First-principles data

Crystal & Space group & Functional & Result \\
\hline
V3Zn5Al4 & I4/mmm & r2SCAN meta-GGA & largest atomic moment 0.93 μB; magnetisation 0.00 T; size of the spin polarisation at Fermi level 0.0 %; lead of parallel spins over the best other order -4 meV per magnetic atom \\
FeIrCl6 & Fdd2 & r²SCAN+U+rVV10 & largest atomic moment 4.03 μB; magnetisation 0.00 T; lead of parallel spins over the best other order -1.5 meV per magnetic atom \\